DFT results

## Zn–Xe pair (neutral atoms, isolated), lowest electronic state found, relative to the separate atoms
scalar-relativistic PBE0 results
remark: not checked against measurements
E_int at R = 1.3 Å: 51.26 eV
E_int at R = 1.4 Å: 35.35 eV
E_int at R = 1.5 Å: 24.68 eV
E_int at R = 1.6 Å: 17.43 eV
E_int at R = 1.8 Å: 8.989 eV
E_int at R = 2 Å: 4.871 eV